At the vdW-DF-cx level, Cu2SiO4 (No. 141) shows an electronic DOS in a window of about ±0.4 eV centered on the Fermi energy of 0.610 states/eV per atom and a maximum local spin moment of 0.002 μB.